Calculated properties

With HISS, we obtain for W2RuCu (space group Cmmm, no. 65) (remark: doubtful) a mean Fermi speed of 6.741 10⁵ m/s.